MnSnS4, two-dimensional crystal by DFT-LDA (remark: doubtful: the moment doesn't fit the electron count, so bands are partly filled on this k-mesh) => calculated energy of the lowest unoccupied state relative to the highest occupied state 0.000 eV
hexagonal KAuTe in P6_3/mmc, No. 194, substitutional antimony impurity at the tellurium site, 1 in 8 by r2SCAN+D4 => calculated energy of the lowest unoccupied state relative to the highest occupied state 0.000 eV
tetragonal Cu2ZnSnS4 in I-4, No. 82, substitutional scandium impurity at the copper site (site 1 of 2), 1 in 8 by DFT (PBEsol) => calculated energy of the lowest unoccupied state relative to the highest occupied state 0.000 eV
monoclinic Sb4Te3 in C2/m, No. 12, substitutional phosphorus impurity at the tellurium site (site 2 of 3), 1 in 18 by HSE06+D3(BJ) => calculated energy of the lowest unoccupied state relative to the highest occupied state 0.000 eV
monoclinic ordered In0.6Ga0.4N in Cm, No. 8, neutral indium monovacancy (site 3 of 3), 30-atom cell by GAM => calculated energy of the lowest unoccupied state relative to the highest occupied state 0.032 eV
ReSi5N8 in P1, middle pair by DFT (PBEsol) => calculated energy of the lowest unoccupied state relative to the highest occupied state 0.451 eV
triclinic ZrSnS2Se2 in P-1, No. 2 by r2SCAN+D3(BJ) => calculated energy of the lowest unoccupied state relative to the highest occupied state 0.022 eV
monoclinic Cd2Sn2P3Sb in C2, No. 5, substitutional bismuth impurity at the tin site, 1 in 8 by DFT-LDA => calculated energy of the lowest unoccupied state relative to the highest occupied state 0.000 eV
monoclinic Ge3Sb2Se2Te4 in Cm, No. 8, neutral tellurium antisite on the germanium site (site 2 of 3), 33-atom cell by HSE06 hybrid DFT => calculated energy of the lowest unoccupied state relative to the highest occupied state 0.000 eV
trigonal Hf3Sn2S2Se8 in P-3m1, No. 164, neutral selenium monovacancy (site 4 of 4), 45-atom cell by rVV10 => calculated energy of the lowest unoccupied state relative to the highest occupied state 0.000 eV
monoclinic In6PAs2Sb3 in Cm, No. 8, neutral arsenic monovacancy (site 2 of 2), 24-atom cell by r2SCAN+D3(BJ) => calculated energy of the lowest unoccupied state relative to the highest occupied state 0.000 eV
rhombohedral MgSc2MoO6 in R3, No. 146, substitutional antimony impurity at the magnesium site, 1 in 4 by B3LYP => calculated energy of the lowest unoccupied state relative to the highest occupied state 1.826 eV, net μ_spin per cell 9 Bohr magnetons, largest local spin magnetic moment μ_spin 1.887 Bohr magnetons